First-principles data

At the PBEsol level, interstitial C at the asymmetric 52.2° grain boundary (3 -4 0)/(2 -11 10) (Σ75) in CsCl-type NiAl (site ranked 14 of 108 from the most stable by a learned potential, 0.81 solute atoms per nm²) (remark: not checked against measurements; may depend on the cell's size) shows a segregation energy with the solute's ground-state site in bulk NiAl taken as zero (negative when bound) of -1.54 eV.